Simulation summary

Task: estimate the DFT (PBEsol) result for the (001) surface of orthorhombic Mo2N4NbTa2W (Amm2, #38).
Answer: surface energy 1.4 J/m2

Task: estimate the r2SCAN meta-GGA result for the (20-21) surface of hexagonal CaGa2N2 (calcium gallium nitride) (P63/mmc, #194) (remark: may be polar).
Answer: surface energy 1.4 J/m2

Task: estimate the r2SCAN+rVV10 result for the (10-14) surface of rhombohedral As2GaGeK (R3m, #160).
Answer: surface energy 0.5 J/m2

Q: What does r2SCAN+U give for the (111) surface of monoclinic Na2NiTiO4 (sodium nickel titanium oxide) (C2/c, #15)?
A: The surface energy is 0.9 J/m2.

Q: What does r2SCAN meta-GGA give for the (601) surface of HfO2 (C2/m)?
A: The surface energy is 1.2 J/m2.

Task: estimate the r2SCAN+rVV10 result for the (111) surface of monoclinic Cr2H3NaO10Zn2 (C2/m, #12) (without spin polarization) (remark: may be polar).
Answer: surface energy 0.8 J/m2

Task: estimate the r2SCAN+rVV10 result for the (111) surface of tetragonal Ti2Co2SnTe (titanium cobalt tin telluride) (I-42d, #122) (without spin polarization) (remark: may be polar).
Answer: surface energy 2.2 J/m2

Q: What does r2SCAN+rVV10 give for the (102) surface of Na2PrAsSeS3 (P21)?
A: The surface energy is 0.5 J/m2.

Q: What does r2SCAN meta-GGA give for the (3-2-12) surface of rhombohedral Fe8Sn intermetallic (R-3, #148)?
A: The surface energy is 2.2 J/m2.

Task: estimate the r2SCAN meta-GGA result for the (02-21) surface of CrNiSb2 (P-3m1).
Answer: surface energy 0.9 J/m2

Task: estimate the r2SCAN+rVV10 result for the (210) surface of Cs3NbTe4 (Pnma).
Answer: surface energy 0.2 J/m2

Q: What does r2SCAN meta-GGA give for the (321) surface of orthorhombic Au8Si3 (gold silicide) (Ibam, #72) (remark: perhaps lowered by a distortion)?
A: The surface energy is 0.3 J/m2.

Q: What does r2SCAN meta-GGA give for the (10-1) surface of monoclinic LiN4TiVZn (Pc, #7)?
A: The surface energy is 1.4 J/m2.

Task: estimate the r2SCAN+rVV10 result for the (101) surface of orthorhombic Na4AgAlTe4 (sodium silver aluminum telluride) (Pbca, #61).
Answer: surface energy 0.4 J/m2

Q: What does r2SCAN meta-GGA give for the (311) surface of Heusler Ag2LiSn (Fm-3m, #225) (remark: perhaps lowered by a distortion)?
A: The surface energy is 0.8 J/m2.

Q: What does DFT (PBEsol) give for the (0001) surface of rhombohedral C4K3S (R-3m, #166)?
A: The surface energy is 0.0 J/m2.

Q: What does r2SCAN meta-GGA give for the (001) surface of NaSr2Y2AsS4 (C2/m)?
A: The surface energy is 0.6 J/m2.

Task: estimate the r2SCAN+rVV10 result for the (21-31) surface of hexagonal Hf3Te4 (hafnium telluride) (P63/m, #176).
Answer: surface energy 0.8 J/m2

Task: estimate the r2SCAN meta-GGA result for the (211) surface of cubic Be3CrN4 (beryllium chromium nitride) (P-43m, #215) (without spin polarization) (remark: may be polar).
Answer: surface energy 2.3 J/m2

Q: What does r2SCAN meta-GGA give for the (311) surface of orthorhombic Cs2HgGe (cesium mercury germanide) (Cmcm, #63) (remark: may be polar)?
A: The surface energy is 0.3 J/m2.

Q: What does r2SCAN meta-GGA give for the (102) surface of tetragonal AlAs4CuSi2 (P-42c, #112) (remark: may be polar)?
A: The surface energy is 0.8 J/m2.

Q: What does r2SCAN+rVV10 give for the (103) surface of tetragonal AgGaGeP4Si (I-4, #82)?
A: The surface energy is 1.0 J/m2.

Q: What does r2SCAN meta-GGA give for the (211) surface of Si15C16P (I-43m)?
A: The surface energy is 3.5 J/m2.

Q: What does r2SCAN meta-GGA give for the (101) surface of tetragonal Hf2Ni intermetallic (I4/mcm, #140) (without spin polarization)?
A: The surface energy is 2.0 J/m2.